| formula | system | method | remark | result |
|---|---|---|---|---|
| clean Ru(0001) | reaction C8H17S* + H2O → OctSH + OH* at a full inhibitor layer of 1-octanethiol (bound by OctSH → C8H17S* + ½ H2; 5.7 per nm²), in-plane cell area 1.57 nm² | optB88-vdW//r2SCAN+rVV10 | r2SCAN+rVV10 missed its lab check on layers' densities and losses | ETS − EIS, with the adsorbed state as initial state (IS) 1.79 eV; TS energy relative to separated reactants 1.54 eV; adsorbed-product state energy with respect to the isolated reactants 1.52 eV; reaction energy including product desorption, relative to the separated reactants 2.93 eV; annealed-surface reaction energy, separated reactants to separated products 2.61 eV; gaseous product desorption energy 1.41 eV |
| methylated amorphous SiO2 (a model of SiOCH), with 2.8 Si-CH3 and 1.4 OH per nm², carrying the product of O-H* + MoCp2H2 → O-MoH2(C5H5)* + CpH | reaction MoH2(C5H5)* + H2 → MoH3* + CpH, in-plane cell area 1.45 nm² | optB88-vdW//r2SCAN+rVV10 | not checked against measurements; one patch of a glass that a learned potential made; the slab may have a lower form | reaction energy including product desorption, relative to the separated reactants 3.23 eV |
| amorphous HfO2 with 6.7 OH per nm² | reaction [C6H6N]* + Hf(NO3)4 → NO3* + [C6H6N]Hf(NO3)3 at a full inhibitor layer of aniline (bound by aniline + OH* → C6H6N* + H2O; 4.2 per nm²), less one molecule per cell,, 1.19 nm² cell, gas at 10 Pa | transition-state theory on HSE06-D3(BJ)//r2SCAN+rVV10 | not checked against measurements; from a constrained structure, not a true saddle; one patch of a glass that a learned potential made; with estimated vibrations | common logarithm of the forward reaction rate coefficient (per second, from the adsorbed state) at 250 °C -0.2 |
| clean Cu(111) | reaction [C3H7O]* + Hf(NMe2)4 → NMe2* + [C3H7O]Hf(NMe2)3 (Hf(NMe2)4 = tetrakis(dimethylamido)hafnium) at a full inhibitor layer of isopropanol (bound by iPrOH → C3H7O* + ½ H2; 3.4 per nm²), less one molecule per cell,, surface cell area 1.48 nm², p = 10 Pa | transition-state theory on r2SCAN+rVV10 | not checked against measurements; from a constrained structure, not a true saddle; the products lie above the transition state; the top may be a constrained point on the way into the layer; with estimated vibrations | log10 of the net rate per site in s⁻¹ at 150 °C, ignoring competing reactions -5.5; log10 of the net rate per site in s⁻¹ at 250 °C, ignoring competing reactions -5.5; log10 of the net rate per site in s⁻¹ at 350 °C, ignoring competing reactions -5.4 |
| clean Mo(110) | Mo(CO)6 adsorbed on a full inhibitor layer of N,N-dimethylaniline (bound by PhNMe2 → C8H10N* + ½ H2; 2.0 per nm²), in-plane cell area 1.54 nm² | transition-state theory on rev-vdW-DF2//r2SCAN+rVV10 | not checked against measurements; with estimated vibrations | kB T² d ln k_des/dT for molecular desorption at 250 °C 0.39 eV; log10 of the molecular desorption rate constant in s⁻¹ at 150 °C 11.8; log10 of the molecular desorption rate constant in s⁻¹ at 250 °C 12.7 |
| TiN (100), bare | H2 adsorbed on a full inhibitor layer of pyrrole (bound by pyrrole → C4H4N* + ½ H2; 3.9 per nm²), in-plane cell area 1.78 nm² | r2SCAN+rVV10 | includes a rearrangement of the surface | difference in cell dipole moment, after minus before adsorption (positive if its positive end points outward) -0.02 e Å; work-function shift on adsorption 0.02 eV; zero-point vibrational energy correction to E_ads 0.15 eV; entropy of adsorption in the harmonic approximation at 250 °C and 1 bar -116 J/(mol K) |
| amorphous MoO3 with 4.1 OH per nm² (a model of molybdenum's native oxide) | reaction C2H3O2* + H2 → AcOH + H* at a full inhibitor layer of acetic acid (bound by AcOH + OH* → C2H3O2* + H2O; 4.1 per nm²), 1.46 nm² cell, gas at 10 Pa | transition-state theory on r2SCAN+rVV10 | this method missed its lab check on layers' densities and losses; an upper limit; from a constrained structure, not a true saddle; one patch of a glass that a learned potential made; the loss may only thin the layer; the reference surface relaxed to a lower form; with estimated vibrations | log10 of the net rate per site in s⁻¹ at 150 °C, ignoring competing reactions -12.1; log10 of the net rate per site in s⁻¹ at 250 °C, ignoring competing reactions -9.0; log10 of the net rate per site in s⁻¹ at 350 °C, ignoring competing reactions -6.9; log10 of the net rate per site in s⁻¹ at 450 °C, ignoring competing reactions -5.4 |
| bare W(110) | reaction [C2H5S]* + Hf(NMe2)4 → NMe2* + [C2H5S]Hf(NMe2)3 (Hf(NMe2)4 = tetrakis(dimethylamido)hafnium) at a full inhibitor layer of diethyl disulfide (bound by Et2S2 → 2 C2H5S*; 2.7 per nm²), less one molecule per cell,, 1.48 nm² cell | r2SCAN+rVV10 | not checked against measurements | adsorbed-product state energy with respect to the isolated reactants -0.48 eV; reaction energy including product desorption, relative to the separated reactants 1.09 eV |
| Si(100)-(2×1) with one Si–NH2 and one Si–H per dimer and all Si–NH2 sites along the same edge of the row | MoO2Cl2 adsorbed on a full inhibitor layer of butanethiol (bound by BuSH + NH2* → C4H9S* + NH3; 3.4 per nm²), less one molecule per cell,, in-plane cell area 1.18 nm² | transition-state theory on r2SCAN+rVV10 | not checked against measurements; with estimated vibrations | kB T² d ln k_des/dT for molecular desorption at 400 °C 1.12 eV; log10(ν_des / s⁻¹) for desorption of the intact molecule at 400 °C 16.1; log10 of the molecular desorption rate constant in s⁻¹ at 250 °C 5.3; log10 of the molecular desorption rate constant in s⁻¹ at 400 °C 7.7; log10 of the molecular desorption rate constant in s⁻¹ at 550 °C 9.3 |
| amorphous Ta2O5 with 4.7 OH/nm² | bis(cyclopentadienyl)dihydridomolybdenum adsorbed, in-plane cell area 1.27 nm² | r2SCAN+rVV10 | not checked against measurements; one patch of a glass that a learned potential made; the slab has a lower form | energy of molecular adsorption, with negative values meaning bound -1.33 eV |
| NiAl (110), bare | tetrakis(ethylmethylamido)hafnium adsorbed, surface cell area 0.92 nm², p = 10 Pa | transition-state theory on optB88-vdW//r2SCAN+rVV10 | not checked against measurements; crowded by its periodic images | log10 θ_mol,eq (fractional, non-reactive) at 250 °C 0.0 |